Calculated properties

| Compound | System | Functional | Remark | Rising-edge energy at 0.25 Mb in the O K-edge absorption spectrum [eV] | Centre of gravity of the oxygen K-edge X-ray absorption spectrum over 528–548 eV [eV] | O K-edge XANES peak energy (peak 1 of 2) [eV] | Energy position of oxygen K-edge XANES peak 2 of 2 [eV] |
|---|---|---|---|---|---|---|---|
| low-density amorphous InGaZnO₄ (5.24 g/cm³) | O atom (neighbours Zn at 1.92 Å (which has 4 O), Zn at 2.11 Å (5 O), In at 2.12 Å (6 O), In at 2.16 Å (6 O)), melt-quench model no. 2, without defects, 1 eV smearing, energy calibration from the experimental ZnO peak position | r2SCAN with half a core hole | such values missed their lab check; a learned potential made the glass | 531.73 | 538.97 | 534.6 | 539.5 |